Formula & Symmetry & System & Method & Remark & Result \\
\hline
Pt & Fm-3m & neutral H interstitial, 27-atom cell & vdW-DF-cx & doubtful: the result may have an error that comes from the set-up or the analysis & density of states within about 0.4 eV of the Fermi level 1.409 states/eV per atom \\
tetragonal Al$_{5}$Mn$_{2}$ & P4/mbm, tetragonal & - & GGA-PBE & - & density of states within about 0.4 eV of the Fermi level 0.497 states/eV per atom; spin polarisation near the Fermi level -23.34 %; largest spin moment on one atom 1.986 μB \\
L12 Ir$_{3}$Ta & - & neutral tantalum-site vacancy, supercell size: 32 atoms & r²SCAN & - & density of states within about 0.4 eV of the Fermi level 0.598 states/eV per atom \\
orthorhombic W$_{3}$TaS$_{8}$ & Pmm2, orthorhombic & neutral tungsten-site vacancy (site 2 of 3), supercell size: 24 atoms & r2SCAN+rVV10 & - & density of states within about 0.4 eV of the Fermi level 0.512 states/eV per atom \\
orthorhombic Mo$_{3}$GeSi$_{5}$ & Fmm2, orthorhombic & neutral molybdenum-site vacancy (next to 1 Ge and 9 Si), supercell size: 27 atoms & DFT-LDA & doubtful: the average over energy may be far from the value at the Fermi level itself, and can even change the other way & density of states within about 0.4 eV of the Fermi level 0.158 states/eV per atom \\
CoNi2S4 & I41/amd & Ag substituting for Co, 1 in 4 & LAK & - & density of states within about 0.4 eV of the Fermi level 0.510 states/eV per atom \\
tetragonal molybdenum monoarsenide (MoAs) & I4$_{1}$md, tetragonal & ε$_{biaxial}$ = +0.5%, strain plane (001) & GGA-PBEsol & - & density of states within about 0.4 eV of the Fermi level 0.658 states/eV per atom \\
Nb2Cd3Sb2P2 & Cmm2 & - & DFT-LDA & - & density of states within about 0.4 eV of the Fermi level 0.630 states/eV per atom \\
tetragonal La$_{2}$H$_{5}$ & I4$_{1}$/amd, tetragonal & neutral lanthanum-site vacancy, supercell size: 28 atoms & DFT-LDA & - & density of states within about 0.4 eV of the Fermi level 0.099 states/eV per atom \\
cubic perovskite MoBaO$_{3}$ & - & neutral molybdenum-site vacancy, supercell size: 40 atoms & r²SCAN & doubtful & density of states within about 0.4 eV of the Fermi level 0.361 states/eV per atom \\
IrO2 & P42/mnm & Ga substituting for Ir, 1 in 8 & GGA-PBE & - & density of states within about 0.4 eV of the Fermi level 0.457 states/eV per atom \\
Si7C3Ge4 & Imm2 & Ga substituting for Si (site 6 of 7), 14.3% Ga & GGA-PBEsol & - & density of states within about 0.4 eV of the Fermi level 0.150 states/eV per atom \\
trigonal MoHfCN & P3m1, trigonal & neutral hafnium on the molybdenum site, supercell size: 36 atoms & GGA-PBE & - & density of states within about 0.4 eV of the Fermi level 0.407 states/eV per atom \\
monoclinic Al$_{6}$MoTi & C2/m, monoclinic & neutral oxygen at an interstitial site, supercell size: 24 atoms & RPBE+U & - & density of states within about 0.4 eV of the Fermi level 0.291 states/eV per atom \\
AlZr & P-6m2 & - & r²SCAN & - & density of states within about 0.4 eV of the Fermi level 0.959 states/eV per atom \\
trigonal FeHfGe & P31m, trigonal & neutral germanium-site vacancy (next to 3 Fe and 6 Hf), supercell size: 27 atoms & GGA-PBEsol & doubtful & density of states within about 0.4 eV of the Fermi level 0.772 states/eV per atom; spin polarisation near the Fermi level -9.06 %; net spin moment of the cell 1.758 μB; largest spin moment on one atom 1.029 μB \\